DFT results

[DFT-r2SCAN] Sr2PbSnO6 in P21/c: cell volume per atom = 14 A^3/atom